DFT results

| Crystal | Symmetry | Case | Functional | Result |
|---|---|---|---|---|
| Sn3S4Se2 | C2/m | sheet, 2 layers | SevenNet-l3i5+D3(BJ) (machine-learned potential) | cleaving energy 0.3 J m⁻² |
| rhombohedral Rh₃Cu (11-20) | R-3m, no. 166 | 4.0 Å film | MACE-MPA-0 (machine-learned potential) | surface energy γ 2.1 J m⁻² |